- α-B: DFT-r2SCAN average volume of boron atoms by Bader partitioning 7.2 Å3
- Cs2PbCu2Br6 (C2/m): r2SCAN+rVV10 shifted to the HSE06 gap refractive index (589 nm, 3° from c) 2.04, n<sub>b</sub>(589 nm) 2.06, index of refraction at 589 nm approximately perpendicular to the bc-plane 2.14
- Sr<sub>8</sub>AsN<sub>4</sub> (C2/m): r2SCAN+rVV10 elastic constant C<sub>11</sub> 74.6 GPa, elastic constant C<sub>12</sub> 28.3 GPa, elastic constant C<sub>13</sub> 15.2 GPa, elastic constant C<sub>22</sub> 73.8 GPa, elastic constant C<sub>23</sub> 14.1 GPa, elastic constant C<sub>33</sub> 56.4 GPa
- InAlTe<sub>3</sub> (Cc): r2SCAN+rVV10 average volume of indium atoms by Bader partitioning 24.4 Å3, average volume of aluminum atoms by Bader partitioning 8.7 Å3, average volume of tellurium atoms by Bader partitioning 45.6 Å3
- YZnSi (P6<sub>3</sub>/mmc): DFT-r2SCAN resistivity × MFP, worst axis 18.0 ×10⁻¹⁶ Ω m²
- SrLaCuSeS<sub>2</sub> (Cmcm): r2SCAN+rVV10 shifted to the HSE06 gap refractive index n<sub>a</sub> at 589 nm 2.63, n<sub>b</sub>(589 nm) 2.52, refractive index along the c axis at 589 nm 2.64
- La<sub>3</sub>Ir<sub>4</sub>Ge<sub>4</sub> (Immm): DFT-r2SCAN ⟨q<sub>Bader</sub>⟩(La) 1.61 e, ⟨q<sub>Bader</sub>⟩(Ir) -1.10 e, ⟨q<sub>Bader</sub>⟩(Ge) -0.11 e
- Ag<sub>2</sub>Mn<sub>3</sub>Cl<sub>8</sub> (R-3m): DFT-HSE06 calculated smallest direct gap 4.33 eV